Simulation summary

Compound  Case  Theory  Remark  Result
freestanding ZrO$_{2}$ membrane with (011) faces and 8 cation layers, derived from the polar oIII polymorph (Pca2_1)  spontaneous polarization along c, positive termination gains 1 Cl⁻ and negative termination gains 1 H⁺, both per 38 Å²  r2SCAN+rVV10  not checked against measurements  average M–O_2c bond length on the negative polar face 2.07 angstrom; mean QTAIM charge of O coordinated by 2 cations at the negative-polarization surface -1.31 e; average M–O_3c bond length on the negative polar face 2.13 angstrom; mean QTAIM charge of O coordinated by 3 cations at the negative-polarization surface -1.32 e; average M–(μ_2-OH) bond length at the P− surface 2.22 angstrom; average net Bader charge of 2-fold cation-coordinated OH at the negative polar surface -0.72 e
freestanding Hf$_{0.5}$Zr$_{0.5}$O$_{2}$ membrane with (001) faces and 6 cation layers, derived from the polar oIII polymorph (Pca2_1)  polar c axis, alternating Hf and Zr planes, 1×2 supercell, 1 OH⁻ adsorbed on the positive surface and 1 H⁺ on the negative surface per 53 Å² cell  r2SCAN+rVV10  not checked against measurements  average bond length of 2-fold coordinated O at the positive polar surface 1.98 angstrom; average Bader charge of O_2c on the P+ surface -1.25 e; average bond length of 3-fold coordinated O at the positive polar surface 2.11 angstrom; average Bader charge of O_3c on the P+ surface -1.34 e; average bond length of 4-fold coordinated O at the positive polar surface 2.26 angstrom; average Bader charge of O_4c on the P+ surface -1.38 e
free-standing (011)-oriented film of polar orthorhombic HfO$_{2}$ (Pmn21, 5 cation layers thick)  surfaces labeled by the direction of P in the as-cut film, nothing adsorbed, axes of the 3.4 × 5.1 × 3.8 Å cell  r2SCAN+rVV10  not checked against measurements; the film left that phase as it relaxed, and what it became depends on the search  average bond length of 2-fold coordinated O at the positive polar surface 1.98 angstrom; average Bader charge of O_2c on the P+ surface -1.22 e; average bond length of 3-fold coordinated O at the positive polar surface 2.13 angstrom; average Bader charge of O_3c on the P+ surface -1.33 e; average bond length of 4-fold coordinated O at the positive polar surface 2.19 angstrom; average Bader charge of O_4c on the P+ surface -1.35 e